Ta3MoGe4Si4 (I4mm)
functional: PBE
remark: doubtful
ΔE_mix vs. I4mm TaGeSi and I4mm MoGeSi: 2.921 meV/atom